Calculated properties

crystal & symmetry & system & theory & result \\
\hline
simple cubic Ge & Pm-3m & (001) surface, 13.5 Å film & PBE & density of states within about 0.2 eV of the Fermi level 0.631 states/eV per atom \\
NbMoN2(11-20) slab & P-6m2 & 5.8 Å thick layer & PBEsol & density of states within about 0.2 eV of the Fermi level 0.639 states/eV per atom \\
AgAl & P2/m & - & PBE & density of states within about 0.2 eV of the Fermi level 0.333 states/eV per atom \\
TiAl2 & Cmmm & - & RPBE & density of states within about 0.2 eV of the Fermi level 0.427 states/eV per atom \\
CoNi2Si6(100) slab & Immm & 7.6 Å thick layer & r²SCAN+rVV10 & density of states within about 0.2 eV of the Fermi level 0.255 states/eV per atom \\
C54-titanium disilicide(100) slab & - & 3.6 Å thick layer & LDA & density of states within about 0.2 eV of the Fermi level 0.683 states/eV per atom \\
ZrTa2C3(001) slab & Immm & 14.5 Å thick layer & vdW-DF-cx & density of states within about 0.2 eV of the Fermi level 0.301 states/eV per atom \\
TaWSi4(010) slab & Cmmm & 11.9 Å thick layer & PW91 & density of states within about 0.2 eV of the Fermi level 0.408 states/eV per atom \\
TiCd & P4/nmm & - & PW91 & density of states within about 0.2 eV of the Fermi level 0.587 states/eV per atom \\
Sr2LaTaAs4 & C2/m & - & r2SCAN & density of states within about 0.2 eV of the Fermi level 0.150 states/eV per atom \\
NbW & Cmmm & - & PBE & density of states within about 0.2 eV of the Fermi level 0.609 states/eV per atom; mean Fermi velocity 7.660 10⁵ m/s \\
Ti2HfCN2 & Imm2 & - & optB86b-vdW & density of states within about 0.2 eV of the Fermi level 0.368 states/eV per atom \\